Computed values

Compound  Symmetry  System  Method  Remark  Result
TiN(111) + 1 ML O (next-layer N sites) + 1/3 ML H (on O)  -  reaction Ru(tmm)(CO)3 → Ru(tmm)(CO)2* + CO (Ru(tmm)(CO)3 = tricarbonyl(trimethylenemethane)ruthenium) at a full inhibitor layer of trimethoxy(propyl)silane (bound by Si(nPr)(OMe)3 + H* → SiC5H13O2* + CH4O; 1.8 per nm²), less one molecule per cell,, supercell area of 1.62 nm²  rev-vdW-DF2//r2SCAN+rVV10  not checked against measurements; other bonds change too  reaction energy before product desorption, relative to the separated reactants 0.47 eV; net reaction energy with reactants and products at infinite separation 0.69 eV
(0001) face of ruthenium with 25% of its hcp hollows filled by oxygen in a 2×2 superstructure  -  surface Ru atom (bonded to O and 9 Ru, and to I of the adsorbate; 1.1 Å below the adsorbate-free surface's top heavy atom; one of 3 alike) beside intact adsorbed TiI4, adsorption density 0.99 nm⁻²  r2SCAN+rVV10  partly dissociated, with a bond stretched by over 18%; at best metastable, as a reacted form is lower; a bond of the surface opens  r(Ru-O) 2.02 Å; shortest Ru-Ru bond distance 2.59 Å; max. Ru-Ru bond distance 2.81 Å; d(Ru–I_ads) 2.74 Å
diamond cubic Si  Fd-3m  interstitial C next to interstitial O, net spin 1 μB at charge +1 and 0 μB at charge 0  HISS  such values missed their lab check  emission bandwidth at 0 K for electron capture by a center of charge +1 0.18 eV; emission FWHM at 0 K for hole capture in charge state 0 0.17 eV
an O vacancy in a stack of orthorhombic Hf0.5Zr0.5O2 between TiN(111) electrodes with 5.6 more O per nm²  -  6.7 Å from the electrode's outer plane at interface 2, in the orthorhombic Hf0.5Zr0.5O2, at a site bonded to 2 Hf + 2 Zr, 6.3×10¹³ per cm²  LAK  one site in one model  Bader electrons gained by the electrode from the defect 0.00
HfO₂ in the centrosymmetric orthorhombic Pbcn structure with scandium substituting for 6.25% of the cations and fluorine for 3.12% of the anions  -  stress-free, Hf₃₀Sc₂O₆₂F₂ SQS supercell, one configuration  r2SCAN+rVV10  -  effective coordination number (ECN) of Sc 5.9; mean Sc bond length 2.093 Å; effective coordination number (ECN) of Hf 5.8; mean Hf bond length 2.079 Å; effective coordination number (ECN) of O 2.9; mean O bond length 2.077 Å
β-Si₃N₄(0001) surface terminated with 6.0 NH₂ and 6.0 NH per nm²  -  band of the N-H stretch of weakly hydrogen-bonded NH bonded to two Si (one mode per cell) at the reacting site before the step N-H* + Hf(NEtMe)4 → N-Hf(NEtMe)3* + HNEtMe, simulation cell of 1.5 nm²  r2SCAN+rVV10  not checked against measurements  infrared intensity I_⊥ (per cell, field perpendicular to the surface plane) 11 km/mol
amorphous ternary oxide containing gallium and zinc in a mole ratio of 1 to 5  -  Zn atom (neighbours O at 1.93, 1.93 and 1.99 Å; nearest metal Zn at 2.53 Å; 2.21 Å from the defect) at an O vacancy (charge +1; the missing O was bonded to 5 Zn; nearest metals Zn at 2.2 Å, Zn at 2.2 Å, Zn at 2.3 Å, Zn at 2.4 Å and Zn at 2.7 Å)  r2SCAN meta-GGA  a learned potential made the glass; it may ionize in a larger cell; this form is never the stable one in HSE06  s-orbital spin population in the atom's PAW sphere 0.028 electrons; atomic p spin population (PAW sphere) 0.034 electrons; l = 2 spin population in the atom's PAW augmentation sphere 0.018 electrons
amorphous ternary oxide containing indium and zinc in a mole ratio of 1 to 1  -  19 O atoms (those within 4 Å of the defect) at an O vacancy holding one H (charge +1; as H on metal; the missing O was bonded to 3 In and 1 Zn; nearest metals In at 2.0 Å, In at 2.3 Å, In at 2.5 Å, Zn at 2.6 Å and Zn at 2.6 Å)  r2SCAN meta-GGA  not checked against measurements; a learned potential made the glass; without the cell's charged background, about 0.2 eV higher per unit of positive charge  average initial-state O 1s core-level binding energy shift relative to the same atoms in the defect-free structure -0.04 eV
two-atom system of uncharged Li and Ni in free space  -  lowest state found, referenced to the free atoms  scalar-relativistic ωB97M-V  not checked against measurements  two-body interaction energy at 1.3 Å separation 3.170 eV; two-body interaction energy at 1.4 Å separation 1.678 eV; two-body interaction energy at 1.5 Å separation 0.593 eV; two-body interaction energy at 1.6 Å separation -0.190 eV; two-body interaction energy at 1.8 Å separation -1.158 eV
surface reaction MoOCl₄_ads → MoCl₄_ads + O_ads on Mo(110) with 23.2 × 10¹⁴ cm⁻² of preadsorbed B  -  A = 1.12 nm²  r2SCAN+rVV10//rev-vdW-DF2  the same calculation in rev-vdW-DF2 missed its lab check on clean surfaces' barriers; an earlier saddle may be higher  energy of the activated complex relative to the reactant in the gas phase -1.41 eV
gas-phase reaction BiH2(vinyl) → BiH + C2H4  -  -  transition-state theory on ωB97M(2)//PBE0-D3(BJ)  not checked against measurements; the products need a change of spin  log10 of the first-order rate coefficient at the high-pressure limit, in s⁻¹, at 200 °C -0.5; log10 of the first-order rate coefficient at the high-pressure limit, in s⁻¹, at 300 °C 1.9; log10 of the first-order rate coefficient at the high-pressure limit, in s⁻¹, at 400 °C 3.6
wet-etch step in which OH⁻(aq) breaks the Ge-Ge bond of Ge(GeH₃)(SiH₃)(OH)-GeH₃ (cluster model of SiGe)  -  3 additional explicit H₂O, etchant at 1 mol L⁻¹, associative reaction path  PBE0-D3(BJ)/SMD//B3LYP-D4  this method missed its lab check  free energy of the product complex with respect to the isolated reactants at 25 °C 30.3 kJ/mol
monoclinic P21/c Hf₀.₅Zr₀.₅O₂ co-doped with In (3.12%) and Ta (3.12%) on the cation sublattice  -  stress-free, Hf₁₅Zr₁₅InTaO₆₄ SQS supercell, one configuration  r2SCAN+rVV10  -  mean BEC of In 3.68 e; mean BEC of Hf 5.19 e; mean BEC of Zr 5.25 e; mean BEC of Ta 6.23 e; mean BEC of O -2.60 e
gas-phase reaction Zr(NMe2)3(OiPr) → ZrH(NMe2)3 + Me2CO  -  -  r2SCAN-D4//PBE0-D3(BJ)  not checked against measurements  ΔrH(298 K) 216.6 kJ/mol
Ti  P6₃/mmc  Co diffusion via vacancies, on the Ti sublattice, in a pair with one Ti vacancy  optB86b-vdW on r2SCAN geometries  not checked against measurements; a lower path may be missing  E_m in the (001) plane 0.75 eV; upper bound on the migration barrier for three-dimensional diffusion 0.75 eV; E_saddle,max (solute hops) − E_min (solute–vacancy pair) 0.75 eV
amorphous In-Ga-Zn oxide (In:Ga:Zn = 10:1:1)  -  In atom (bonded to 6 O; 3.05 Å from the defect) at an O vacancy holding two H (charge 0; as two H on metals; the missing O was bonded to 4 In; nearest metals In at 2.1 Å, In at 2.2 Å, In at 2.3 Å, In at 2.3 Å and In at 3.4 Å)  r2SCAN meta-GGA  not checked against measurements; a learned potential made the glass; with the core hole its sign may differ  initial-state indium 1s core-electron binding energy minus its mean value in the film without defects -0.26 eV; change in the atom's initial-state In 1s binding energy on introducing the defect 0.29 eV